Calculated properties

| formula | case | theory | result |
|---|---|---|---|
| gaseous Zr(NMe2)4(AsH3) | - | PBE0-D3(BJ) | shortest Zr-N distance (centre to ligand) 2.038 Å; longest Zr-N distance (centre to ligand) 2.067 Å; Zr-As distance (centre to ligand) 3.985 Å; intrinsic atomic orbital charge on the central Zr 1.39 e; Bader charge on the central Zr 2.39 e |
| gaseous Zr(NMe2)3(iPr-amd) | iPr-amd: N,N'-diisopropylacetamidinato | PBE0-D3(BJ) | shortest Zr-N distance (centre to ligand) 2.038 Å; longest Zr-N distance (centre to ligand) 2.328 Å; intrinsic atomic orbital charge on the central Zr 1.41 e; Bader charge on the central Zr 2.45 e |